Calculated properties

compound  symmetry  case  functional  result
BaSrMgSe3  Pnma  -  r2SCAN+rVV10 shifted to the HSE06 gap  energy at which direct absorption first reaches 1 per micrometre 3.29 eV; calculated absorption threshold measured from the band-gap energy 0.40 eV; energy at which direct absorption first reaches 10 per micrometre 4.10 eV; coefficient of direct absorption for 589 nm light 0.00 per μm; maximum theoretical PV efficiency for a 0.5-micrometer-thick absorber (direct absorption only) 1.8 %
PdFe2Nb8Sb4  #121  121Sb Mössbauer spectrum  r²SCAN  isomer shift (IS) at the Sb site relative to InSb 2.26 mm/s; eQV_zz(Sb) -2.16 mm/s; EFG V_zz (Sb) 4.93 ×10²¹ V/m²; EFG asymmetry parameter η at the Sb site 0.19